Simulation summary

At the LDA level, Sn2Mo2SSe7 [P3m1] shows a calculated energy band gap of 0.00 eV.
According to PBEsol, a sheet of ZnWO4 has a lattice parameter along the a axis of 4.768 Å, a cell length b of 4.801 Å, an average nearest-neighbour interatomic distance of 1.846 Å and a thickness d from the bottommost to the topmost atom of 4.415 Å.
According to AM05, CsCl-type CoAl (6 GPa) has a volume per atom of 11.0 Å^3/atom.
At the PET-MAD-S 1.6 (machine-learned potential) level, SnSi5 [C2/m] (under biaxial strain of -3% in the (100) plane) shows a volume per atom of 21.4 Å^3/atom.
At the MEAM (force field) level, Fe4CoNi3 [P4mm] (under biaxial strain of +1.2% in the (100) plane) shows a volume per atom of 11.6 Å^3/atom.
According to RPBE, L12-ordered Fe3Pt has a density of states N(E) averaged over approximately EF ± 0.2 eV of 1.091 states/eV per atom, an average band velocity magnitude at EF of 2.910 10⁵ m/s, a spin polarisation of the electronic states near the Fermi level of -66.15 % and a largest local spin magnetic moment μ_spin of 2.748 μB. Experiment gives it an ordered moment of 2.7 μB (Cu3Au type, for Fe, 4.2 K, atomically ordered).
According to GW (G0W0@PBE), ordered GeS0.25Se0.75 [Pm] (+1% [001] uniaxial strain) has a calculated direct gap Eg,dir of 1.285 eV.
At the PET-MAD-S 1.6+D3(BJ) (machine-learned potential) level, ScGaAlN3 [Imm2] shows a volume per atom of 9.6 Å^3/atom.
At the PET-OMat-S (machine-learned potential) level, Pd2AuIn2 [P3m1] shows a volume per atom of 20.0 Å^3/atom.
According to PBE, SnGeSi2O8 [C2] (+1% [100] uniaxial strain) has a distance from oxygen to the furthest atom in its first coordination sphere of 1.771 Å and an average lateral strain of -0.159 %.
At the revPBE level, BeCd2ZnSe4 [Pm] (under biaxial strain of -0.75% in the (100) plane) shows a hole effective mass mh* harmonically averaged over directions of 0.297 m_e.
At the WC level, PbSi3 [R3m] shows a density of states N(E) averaged over approximately EF ± 0.2 eV of 0.115 states/eV per atom.